Calculated properties

With r²SCAN, we obtain for Hf2NbGa in Cmcm a bulk modulus B of 129 GPa.

With PET-OMat-S (machine-learned potential), we obtain for monoclinic TiWNiAl5 in P2, No. 3 (under uniaxial strain of +1.5% in the [010] direction) an elastic strain energy of 2.633 meV atom⁻¹ and a σ (uniaxial, tension positive) of 3.651 GPa.

Calculations on tetragonal Co in I4/mmm, No. 139 with PBEsol yield a net magnetic moment μ of 1.74 μB/atom. When Co (P63/mmc) is measured, the saturation moment per atom is 1.72 μB (from saturation magnetisation).

Calculations on orthorhombic Ti5Co6Ni in Immm, No. 71 with r²SCAN yield a DOS near E_F (about ±0.4 eV) of 0.739 states/eV per atom.